{"compound": "V_O defect in amorphous InGaZnO4 with a low density of 4.75 g/cm³", "system": "168-atom supercell, sample 5", "method": "HISS + transition-state theory with r²SCAN prefactors", "remark": "a learned potential made the glass; not checked against measurements; the highest saddle's energy is only estimated; corrected for the glass's own relaxation", "Arrhenius activation energy of the defect diffusivity (q = +2, 100–400 °C) [eV]": 1.57, "Arrhenius pre-exponential of the diffusivity as log10(D0 in cm²/s), q = +2, T = 100–400 °C": -1.3}